With ωB97X-D3(BJ), we obtain for gaseous SnI3 (name: tin triiodide) a harmonic wavenumber (mode 1 of 6 in ascending order) of 48 cm-1, a harmonic wavenumber (mode 2 of 6 in ascending order) of 50 cm-1, a harmonic wavenumber (mode 3 of 6 in ascending order) of 70 cm-1, a harmonic wavenumber (mode 4 of 6 in ascending order) of 187 cm-1, a harmonic wavenumber (mode 5 of 6 in ascending order) of 233 cm-1 and a harmonic wavenumber (mode 6 of 6 in ascending order) of 233 cm-1.
Calculations on the Si-terminated fluorite NiSi2(111)/Cl/Si-terminated fluorite NiSi2(111) junction with 8 Cl atoms/nm² (listed from the bottom up, close-packed rows parallel, the two leads aligned) with r²SCAN (remark: an idealized interface) yield a mean Bader charge of the interlayer's Cl atoms of -0.76 e, a shortest Cl-Si distance of 2.07 Å and a shortest Cl-Ni distance of 3.63 Å.